## SnSi2CGe2 [Imm2], (010) surface, 3.8 Å film
LDA results
density of states within about 0.2 eV of the Fermi level: 0.346 states/eV per atom

## Bi2Sb2Se3Te3(010) surface [Cm, no. 8], 8.4 Å thin film
PBE+D3 results
electron affinity: 4.1 eV

## Sr2ZrRuO6 (strontium zirconium ruthenium oxide) [I4/m, no. 87], N on the O site (NO) (6-fold site), 16.7% N-doped
GGA-PBEsol results
density of states within about 0.4 eV of the Fermi level: 0.385 states/eV per atom
spin polarisation near the Fermi level: 6.49 %
net spin moment of the cell: 1.881 μB
largest spin moment on one atom: 0.744 μB

## MgC2 [I4/mmm], N substituting for C, 1 in 16
GGA-PBE results
substitution energy: -0.9 eV

## CaCd2As2 (calcium cadmium arsenide) [P-3m1, no. 164], neutral antisite Cd on the As sublattice (CdAs), 30-atom simulation cell, with respect to the elemental phases
PET-OMat-S (machine-learned potential) results
formation energy: 2.3 eV

## Ga2AlAs3 (gallium aluminum arsenide) [P3m1, no. 156], (11-20) slab, 8.1 Å thin film
GGA-PBEsol results
electron affinity: 4.1 eV

## Hf2TiSnS8 (hafnium titanium tin sulfide) [P2/m, no. 10]
PBE+D3(BJ) results
lattice constant a: 8.369 Å
lattice constant b: 3.562 Å
lattice constant c: 8.523 Å
density: 5.112 g/cm³
mean distance to the nearest neighbour: 2.488 Å
β of the conventional cell: 94.33 °

## Cu2InAlO4 (copper indium aluminum oxide) [P2/m, no. 10]
LDA results
mean electronic relative permittivity: 5.422
long-wavelength refractive index (mean over directions): 2.329

## Sc3In2N5 (scandium indium nitride) [C2/m, no. 12], (100) slab, 18.4 Å thin film
LDA results
remark: doubtful: it includes the strain energy of another functional's geometry
surface energy: 2.6 J/m2

## tungsten disulfide, 2D form
HSEsol results
ionization potential: 6.2 eV

## CaTaO3 (calcium tantalum oxide) [Pm-3m, no. 221]
MACE-MPA-0 (machine-learned potential) results
volume: 13 Å³/atom

## molybdenum mononitride(10-10) surface [P6_3/mmc, no. 194], 12.3 Å thin film
GGA-PBEsol results
surface energy: 2.3 J/m2

## InSbTe3 [R3m, no. 160], 2D form, 1 layer thick
LDA results
computed band gap: 0.2 eV

## K3NaAg8S6 (potassium sodium silver sulfide) [Cm, no. 8]
PET-OMAD-S (machine-learned potential) results
volume: 22 Å³/atom

## Mg3CdS3Te [P3m1, no. 156], neutral missing Te atom (VTe), simulation box of 32 atoms
r²SCAN results
computed widest gap near the Fermi level: 1.056 eV
computed gap between filled and empty levels: 1.056 eV

## intermetallic IrCoAl2(110) surface [P4/mmm, no. 123], 4.1 Å thin film
GGA-PBEsol results
mean distance to the nearest neighbour: 2.460 Å
distance between the film's outermost nuclei: 2.359 Å
shortest distance between two atoms: 2.441 Å

## HZO [Pban, no. 50], Y on the Zr site (YZr), substitution level 1/4
GGA-PBE results
net spin moment of the cell: 0.979 μB
largest spin moment on one atom: 0.068 μB

## SnGeSb4Te8 [P2/m]
r²SCAN results
remark: doubtful: the k-mesh, or the interpolation on it, may be too coarse
lattice constant a: 7.458 Å
lattice constant b: 4.387 Å

## m-hafnium oxide, neutral missing Hf atom (VHf), 24-atom host supercell, O-rich regime
r²SCAN results
remark: doubtful: it includes the strain energy of another functional's geometry
formation energy: 5.7 eV

## InGaSe2 (indium gallium selenide) [P6_3mc, no. 186]
PET-MAD-S 1.6+D3(BJ) (machine-learned potential) results
remark: without LO-TO splitting
highest zone-center phonon: 267 cm-1

## LaAl2Ge2 (lanthanum aluminum germanide) [P-3m1, no. 164], (11-20) slab, 6.5 Å thin film
GGA-PBEsol results
density of states within about 0.2 eV of the Fermi level: 0.331 states/eV per atom

## RuCuAl4 [I422]
PET-OMat-S (machine-learned potential) results
remark: doubtful: the cell is unstable against strain in DFT
elastic constant C44: 42.36 GPa

## B2TaNbO8 [I-4m2, no. 119]
GGA-PBE results
longitudinal speed of sound in a polycrystal: 8.474 km/s
transverse speed of sound in a polycrystal: 4.840 km/s
elastic Debye temperature: 767.8 K

## intermetallic Pd2Ni2AuIn5 [Pm, no. 6]
PET-OMat-S (machine-learned potential) results
formation energy: -0.3 eV/atom

## Mg2ZnSi2 (magnesium zinc silicide) [P2/c, no. 13], (001) slab, 13.3 Å thin film
GGA-PBEsol results
density of states within about 0.2 eV of the Fermi level: 0.206 states/eV per atom

## MgZn2S3 [R3m], Ga substituting for Zn (site 1 of 2), 1 in 8
GGA-PBEsol results
remark: doubtful: the moment doesn't fit the electron count, so bands are partly filled on this k-mesh
net spin moment of the cell: 0.630 μB
largest spin moment on one atom: 0.133 μB

## TaNbAs2 (tantalum niobium arsenide) [Imm2, no. 44], (010) slab, 3.4 Å thin film
LAK results
remark: doubtful: the gap is so narrow that the bands may be crossed or inverted
computed band gap: 0.1 eV

## B20 chromium monosilicide(001) surface, 4.5 Å thin film
SevenNet-0 (machine-learned potential) results
surface energy: 1.7 J/m2

## InAl5N6 (indium aluminum nitride) [R3, no. 146]
GGA-PBE results
computed band gap: 3.0 eV

## HfZrSn2S8 (hafnium zirconium tin sulfide) [Pm, no. 6], 2D form, 2 layers thick
optB88-vdW results
electron affinity: 5.7 eV

## magnesium germanium phosphide(010) surface [Pna2_1, no. 33], 8.2 Å thin film
GGA-PBE results
surface energy: 0.6 J/m2

## AlMoB MAB phase(001) surface, 4.6 Å thin film
r²SCAN results
remark: doubtful: the k-mesh, or the interpolation on it, may be too coarse
work function: 4.3 eV